DFT results

Conduction electrons in Cs3IO5 [Cmcm] was studied in HSE06+SOC, where its thermoelectric power at 300 K and a carrier density of 1e+18 cm⁻³ equals -419 μV/K, its thermoelectric power at 300 K and a carrier density of 1e+19 cm⁻³ equals -227 μV/K, its thermoelectric power at 300 K and a carrier density of 1e+20 cm⁻³ equals -75 μV/K and its thermoelectric power at 300 K and a carrier density of 1e+21 cm⁻³ equals -20 μV/K.
Within r2SCAN+rVV10, CsMnP [P4/nmm] (at 600 K) is found to have a phonon frequency below which 50% of the heat is carried of 42 cm⁻¹ and a phonon frequency below which 90% of the heat is carried of 154 cm⁻¹.
TiK2O3 [Cmcm] (T/K = 300) was studied in r²SCAN, where its wavenumber below which modes carry 50% of the heat in a polycrystal with 100 nm grains equals 283 cm⁻¹ and its wavenumber below which modes carry 90% of the heat in a polycrystal with 100 nm grains equals 516 cm⁻¹.
Within r²SCAN, LiPF6 [R-3] is found to have a formation energy relative to the convex hull of 0.0 meV per atom, an energy of cohesion of 4.24 eV per atom and a theoretical density of 2.95 g/cm^3. Measurements on it find a density of 2.84 g/cm³.
AuAgF6 [P312] was studied in r²SCAN, where its frequency of the highest polar LO mode equals 595 cm⁻¹.
GaZnON [Pca21] was studied in r²SCAN, where its refractive index n_a (E ∥ a) equals 2.202, its refractive index n_b (E ∥ b) equals 2.168 and its n (E ∥ c) equals 2.226.
Li3LaAs2 [P-3m1] was studied in r²SCAN, where its average vibrational frequency of the lithium atoms equals 315 cm⁻¹, its average vibrational frequency of the lanthanum atoms equals 106 cm⁻¹ and its average vibrational frequency of the arsenic atoms equals 135 cm⁻¹.
GaPtCa2O6 [P21/c] (T/K = 600) was studied in r²SCAN, where its cubic force at classical thermal amplitudes (% of harmonic) equals 23, its 4ph percentage of the scattering rate of heat-carrying modes equals 12 and its off-diagonal contribution to lattice thermal conductivity in percent equals 19.
Within r2SCAN+SOC, conduction electrons in Y2Ba2O5 [C2/m] is found to have a highest power factor normalised by the relaxation time at 300 K of 7.2 ×10¹⁰ W/(m K² s), a highest power factor normalised by the relaxation time at 600 K of 20 ×10¹⁰ W/(m K² s) and a highest power factor normalised by the relaxation time at 900 K of 35 ×10¹⁰ W/(m K² s).
AsP [R-3m] (T/K = 600) was studied in r2SCAN+rVV10 (remark: metallic, and in good metals electrons carry most of the heat; the lattice part leaves out scattering by electrons, so may be too high), where its lattice thermal conductivity along the a axis equals 12 W/(m·K), its lattice thermal conductivity along the b axis equals 12 W/(m·K) and its lattice part of the thermal conductivity along c equals 0.64 W/(m·K).
Ni2ZnO4 [I41/a] (T/K = 300) was studied in r2SCAN+U, where its lattice heat conductivity equals 21 W/(m·K), its κ_L (isotopically pure) equals 22 W/(m·K), its lattice thermal conductivity at a grain size of 100 nm equals 11 W/(m·K), its lattice thermal diffusivity (D_lat) equals 6.8 mm²/s, its isochoric heat capacity per unit volume equals 3.15 MJ/(m³ K) and its heat-capacity-weighted relative anharmonic linewidth (% of phonon frequency) equals 1.0.
Within r2SCAN+rVV10, Al2Mg2S5 [P-3m1] is found to have an average vibrational frequency of the magnesium atoms of 242 cm⁻¹, an average vibrational frequency of the aluminum atoms of 325 cm⁻¹ and an average vibrational frequency of the sulfur atoms of 250 cm⁻¹.